Calculated properties

Formula & Space group & Case & Method & Remark & Result \\
\hline
Zr$_6$NiTe$_2$ & P-62m, hexagonal & +1.2% biaxial strain in the (0001) plane & LAK & - & DOS within ~0.2 eV of E$_F$ 0.526 states/eV per atom \\
RuNi$_2$Cd & Fm-3m, cubic & - & PW91 & - & DOS within ~0.2 eV of E$_F$ 1.313 states/eV per atom; ⟨v$_F$⟩ 1.635 10⁵ m/s; spin polarisation near the Fermi level -55.83 %; highest spin moment of any atom 1.137 μ_B \\
ordered Ta$_{0.5}$Nb$_{0.5}$P & Pmm2, orthorhombic & - & SCAN & - & DOS within ~0.2 eV of E$_F$ 0.169 states/eV per atom \\
ordered W$_{0.5}$Mo$_{0.5}$N & Pmm2, orthorhombic & - & DFT-PBEsol & - & DOS within ~0.2 eV of E$_F$ 0.508 states/eV per atom; ⟨v$_F$⟩ 5.596 10⁵ m/s \\
Rh4PbAs & R-3m & - & DFT-PBE & - & DOS within ~0.2 eV of E$_F$ 0.634 states/eV per atom \\
InPbO$_2$ & P4/mmm, tetragonal & - & DFT (LDA) & - & DOS within ~0.2 eV of E$_F$ 0.298 states/eV per atom; ⟨v$_F$⟩ 5.095 10⁵ m/s \\
CuZn$_3$Sn$_2$ & Pmm2, orthorhombic & - & DFT-PBE & - & DOS within ~0.2 eV of E$_F$ 0.319 states/eV per atom \\
Mo$_4$BCP$_2$ & P-3m1, trigonal & - & DFT-PBEsol & - & DOS within ~0.2 eV of E$_F$ 0.685 states/eV per atom \\
Ni$_2$InSn & P4mm, tetragonal & at 4 GPa & vdW-DF & - & DOS within ~0.2 eV of E$_F$ 0.419 states/eV per atom; ⟨v$_F$⟩ 5.837 10⁵ m/s \\
MoVP2I2 & P-6m2 & - & DFT (LDA) & - & DOS within ~0.2 eV of E$_F$ 1.038 states/eV per atom; spin polarisation near the Fermi level 45.20 %; highest spin moment of any atom 1.278 μ_B \\
ordered InP$_{0.5}$Sb$_{0.5}$ & R3m, rhombohedral & at 4 GPa & DFT-PBE & doubtful & DOS within ~0.2 eV of E$_F$ 0.045 states/eV per atom \\
niobium monophosphide (NbP) & P-6m2, hexagonal & -0.75% biaxial strain in the (10-10) plane & optB88-vdW & - & DOS within ~0.2 eV of E$_F$ 0.357 states/eV per atom; ⟨v$_F$⟩ 2.975 10⁵ m/s; energy relative to the unstrained structure 1.964 meV/atom; average in-plane stress (tensile positive) -2.469 GPa \\
Cu3PAs & P-6m2 & - & DFT-PBE & - & DOS within ~0.2 eV of E$_F$ 0.758 states/eV per atom \\
Ag2CuSn & Pmm2 & - & DFT-PBE & - & DOS within ~0.2 eV of E$_F$ 0.274 states/eV per atom \\
SmZnSi & P4/nmm & -4.5% uniaxial strain along [100] & DFT-PBE & - & DOS within ~0.2 eV of E$_F$ 2.437 states/eV per atom; spin polarisation near the Fermi level 95.35 %; highest spin moment of any atom 5.492 μ_B; energy relative to the unstrained structure 12.65 meV/atom; tension-positive uniaxial stress -4.333 GPa \\
In2Sb2Se3Te3 & Imm2 & -3% uniaxial strain along [001] & DFT-PBEsol & - & DOS within ~0.2 eV of E$_F$ 0.386 states/eV per atom; energy relative to the unstrained structure 3.055 meV/atom; tension-positive uniaxial stress -1.187 GPa \\
RuCoNi & C2/m & -1.5% uniaxial strain along [010] & DFT-r2SCAN & - & DOS within ~0.2 eV of E$_F$ 1.154 states/eV per atom; spin polarisation near the Fermi level -25.02 %; highest spin moment of any atom 1.926 μ_B \\
Ag$_2$Cd & I4/mmm, tetragonal & +0.75% biaxial strain in the (001) plane & DFT-r2SCAN & - & DOS within ~0.2 eV of E$_F$ 0.274 states/eV per atom \\
KFe$_2$BiAs & I4mm, tetragonal & +2.25% biaxial strain in the (100) plane & DFT-r2SCAN & - & DOS within ~0.2 eV of E$_F$ 0.456 states/eV per atom; spin polarisation near the Fermi level 1.86 %; highest spin moment of any atom 2.379 μ_B \\
Cd2SSe & R-3m & +1.6% biaxial strain in the (0001) plane & DFT-PBE & doubtful: the average over energy may be far from the value at the Fermi level itself, and can even change the other way & DOS within ~0.2 eV of E$_F$ 0.112 states/eV per atom \\
zirconium(IV) carbide (ZrC) & Fm-3m, cubic & on the lattice of TaC & DFT (LDA) & - & DOS within ~0.2 eV of E$_F$ 0.137 states/eV per atom \\
WMoGeSi$_3$ & Cm, monoclinic & - & DFT (LDA) & - & DOS within ~0.2 eV of E$_F$ 0.107 states/eV per atom \\
KAlSTe & Pmm2, orthorhombic & - & DFT-PBE & - & DOS within ~0.2 eV of E$_F$ 0.037 states/eV per atom \\
MgLaTl & P-62m, hexagonal & - & DFT-PBEsol & doubtful & DOS within ~0.2 eV of E$_F$ 0.263 states/eV per atom \\